Computed values

Task: estimate the r2SCAN+rVV10 result for rhombohedral Ba2RhPd [R3m, rhombohedral] (uniaxial [1-100] strain of +2.25%).
Answer: density of states within about 0.2 eV of the Fermi energy 0.576 states/eV per atom, Fermi-surface average of v_F 2.932 10⁵ m/s, energy relative to the unstrained structure 2.746 meV atom⁻¹ and axial stress under uniaxial loading (tensile positive) 1.045 GPa

Q: What does r²SCAN give for MgGa2 [P-62m]?
A: The density of states within about 0.2 eV of the Fermi energy is 0.372 states/eV per atom, the free-carrier plasma energy averaged over all directions is 9.353 eV, the Drude ħω_p (ab-plane component) is 9.073 eV, the ħω_p,c is 9.888 eV, the orientation-averaged ρλ product is 7.510 10⁻¹⁶ Ω m² and the resistivity–mean free path product in the basal plane is 8.091 10⁻¹⁶ Ω m².

Task: estimate the r²SCAN result for tetragonal ZrNi2Si2 [I4/mmm, tetragonal] (uniaxial [001] strain of +0.75%).
Answer: density of states within about 0.2 eV of the Fermi energy 0.565 states/eV per atom, free-carrier plasma energy averaged over all directions 5.319 eV, Drude ħω_p (ab-plane component) 4.600 eV, ħω_p,c 6.523 eV, orientation-averaged ρλ product 9.652 10⁻¹⁶ Ω m² and resistivity–mean free path product in the basal plane 11.82 10⁻¹⁶ Ω m²

Q: What does HSE12s give for cubic ScPdCuSn [F-43m, cubic]?
A: The density of states within about 0.2 eV of the Fermi energy is 0.263 states/eV per atom, the Fermi-surface average of v_F is 6.516 10⁵ m/s, the shear modulus (VRH average) is 36.63 GPa, the Young's modulus E in the Hill approximation is 99.62 GPa, the elastic constant C11 is 135.9 GPa and the elastic constant C12 is 109.9 GPa.

Q: What does r²SCAN give for tetragonal MgCaRh2Ge2 [P4mm, tetragonal]?
A: The density of states within about 0.2 eV of the Fermi energy is 0.443 states/eV per atom, the free-carrier plasma energy averaged over all directions is 3.744 eV, the Drude ħω_p (ab-plane component) is 3.803 eV, the ħω_p,c is 3.625 eV, the orientation-averaged ρλ product is 18.19 10⁻¹⁶ Ω m² and the resistivity–mean free path product in the basal plane is 17.28 10⁻¹⁶ Ω m².

Task: estimate the r²SCAN result for trigonal Zr6N [P-31m, trigonal].
Answer: density of states within about 0.2 eV of the Fermi energy 0.781 states/eV per atom

Task: estimate the LDA result for orthorhombic CrB4 [Immm, orthorhombic] (biaxially strained by -1.6% in the (001) plane).
Answer: density of states within about 0.2 eV of the Fermi energy 0.092 states/eV per atom

Task: estimate the MS-PBEl result for LiZrCu4 [F-43m].
Answer: density of states within about 0.2 eV of the Fermi energy 0.567 states/eV per atom

Task: estimate the PBEsol result for orthorhombic Sn2GeSi [Pmm2, orthorhombic] (biaxially strained by +0.75% in the (001) plane).
Answer: density of states within about 0.2 eV of the Fermi energy 0.070 states/eV per atom, energy relative to the unstrained structure 0.875 meV atom⁻¹ and ⟨σ_∥⟩ (tension positive) 0.664 GPa

Task: estimate the HISS+SOC result for hexagonal Ru5Pt [P-6m2, hexagonal].
Answer: density of states within about 0.2 eV of the Fermi energy 0.705 states/eV per atom

Task: estimate the r²SCAN result for orthorhombic TaW2MoAs4 [Amm2, orthorhombic].
Answer: density of states within about 0.2 eV of the Fermi energy 0.385 states/eV per atom

Task: estimate the HSE03 result for cubic PdGaSn [F-43m, cubic].
Answer: density of states within about 0.2 eV of the Fermi energy 0.307 states/eV per atom, Fermi-surface average of v_F 11.71 10⁵ m/s, shear modulus (VRH average) 24.02 GPa, Young's modulus E in the Hill approximation 66.15 GPa, elastic constant C11 116.6 GPa and elastic constant C12 76.38 GPa

Task: estimate the r²SCAN result for orthorhombic Mo5Sn [Cmmm, orthorhombic].
Answer: density of states within about 0.2 eV of the Fermi energy 0.850 states/eV per atom, free-carrier plasma energy averaged over all directions 4.677 eV and orientation-averaged ρλ product 9.324 10⁻¹⁶ Ω m²

Task: estimate the vdW-DF2 result for hexagonal LaPtAs [P-6m2, hexagonal].
Answer: density of states within about 0.2 eV of the Fermi energy 0.343 states/eV per atom, Fermi-surface average of v_F 3.074 10⁵ m/s, shear modulus (VRH average) 24.54 GPa, Young's modulus E in the Hill approximation 66.92 GPa, elastic constant C11 133.8 GPa and elastic constant C12 100.3 GPa

Q: What does r2SCAN+SOC give for tetragonal CaZn3Ga [I4mm, tetragonal]?
A: The density of states within about 0.2 eV of the Fermi energy is 0.369 states/eV per atom.

Task: estimate the r2SCAN-L result for VS [P-6m2].
Answer: density of states within about 0.2 eV of the Fermi energy 0.796 states/eV per atom and Fermi-surface average of v_F 3.283 10⁵ m/s

Task: estimate the r2SCAN+SOC result for VPdNi2Ge2 [P4mm] (at 5 GPa).
Answer: density of states within about 0.2 eV of the Fermi energy 0.833 states/eV per atom

Q: What does HISS give for cubic Pt3Cd [Pm-3m, cubic]?
A: The density of states within about 0.2 eV of the Fermi energy is 0.727 states/eV per atom.

Task: estimate the LDA result for tetragonal Sc2TiZn [P4/mmm, tetragonal].
Answer: density of states within about 0.2 eV of the Fermi energy 1.128 states/eV per atom and Fermi-surface average of v_F 1.961 10⁵ m/s

Q: What does rVV10 give for HfNbInC [P-3m1]?
A: The density of states within about 0.2 eV of the Fermi energy is 0.296 states/eV per atom.

Q: What does rVV10 give for rhombohedral LaBr2 [R3m, rhombohedral] (biaxially strained by +1.2% in the (0001) plane) (remark: doubtful: the average over energy may be far from the value at the Fermi level itself, and can even change the other way)?
A: The density of states within about 0.2 eV of the Fermi energy is 1.541 states/eV per atom.

Q: What does vdW-DF3-opt1 give for Sn2PbSi5 [P-42m] (-0.75% uniaxial strain along [001])?
A: The density of states within about 0.2 eV of the Fermi energy is 0.022 states/eV per atom, the energy relative to the unstrained structure is 0.341 meV atom⁻¹ and the axial stress under uniaxial loading (tensile positive) is -0.519 GPa.

Task: estimate the PBEsol result for cubic MgPtPdSi [F-43m, cubic].
Answer: density of states within about 0.2 eV of the Fermi energy 0.399 states/eV per atom, Fermi-surface average of v_F 7.952 10⁵ m/s, shear modulus (VRH average) 26.04 GPa, Young's modulus E in the Hill approximation 74.20 GPa, elastic constant C11 180.6 GPa and elastic constant C12 155.7 GPa

Task: estimate the r²SCAN result for trigonal BaNaMg2In2 [P-3m1, trigonal] (lattice fixed to that of BaCaMg2In2).
Answer: density of states within about 0.2 eV of the Fermi energy 0.597 states/eV per atom, free-carrier plasma energy averaged over all directions 3.616 eV, Drude ħω_p (ab-plane component) 4.053 eV, ħω_p,c 2.525 eV, orientation-averaged ρλ product 20.34 10⁻¹⁶ Ω m² and resistivity–mean free path product in the basal plane 16.54 10⁻¹⁶ Ω m²

Task: estimate the AM05 result for TiCoGe2Si2 [R3m].
Answer: density of states within about 0.2 eV of the Fermi energy 0.353 states/eV per atom

Q: What does WC give for CaY2Pt3 [P4/mmm]?
A: The density of states within about 0.2 eV of the Fermi energy is 0.473 states/eV per atom.

Task: estimate the LDA result for VP4 [C2/c] (-1.6% biaxial strain in the (100) plane).
Answer: density of states within about 0.2 eV of the Fermi energy 0.456 states/eV per atom, energy relative to the unstrained structure 6.238 meV atom⁻¹ and ⟨σ_∥⟩ (tension positive) -4.290 GPa

Task: estimate the PBEsol result for hexagonal Ti4ZnC2Sb [P-6m2, hexagonal].
Answer: density of states within about 0.2 eV of the Fermi energy 0.523 states/eV per atom, shear modulus (VRH average) 80.17 GPa, Young's modulus E in the Hill approximation 201.5 GPa, elastic constant C11 262.2 GPa, elastic constant C12 100.5 GPa and elastic constant C13 72.09 GPa

Q: What does LDA give for monoclinic Zr2TaCN [C2, monoclinic]?
A: The density of states within about 0.2 eV of the Fermi energy is 0.338 states/eV per atom.

Task: estimate the LDA result for Ti6In2O [P-3m1].
Answer: density of states within about 0.2 eV of the Fermi energy 1.112 states/eV per atom

Task: estimate the v2-sregTM result for Sc2IrAg [Fm-3m].
Answer: density of states within about 0.2 eV of the Fermi energy 0.595 states/eV per atom and Fermi-surface average of v_F 4.716 10⁵ m/s

Q: What does vdW-DF-cx give for orthorhombic Ba2IrO3 [Immm, orthorhombic]?
A: The density of states within about 0.2 eV of the Fermi energy is 0.273 states/eV per atom.